Calculated properties

ZrSiC2 (No. 156) | DFT-LDA | calculated VBM–CBM gap: 1.0 eV
AlGaIn2P4 (No. 8) | r²SCAN | average volume per atom: 23 Å^3/atom
LaCN2Cl (No. 11) | GGA-PBEsol (remark: doubtful) | electron effective mass m*: 2.03 m₀
ScAlN2 (I41/amd) | MACE-MPA-0 (machine-learned potential) | average volume per atom: 10 Å^3/atom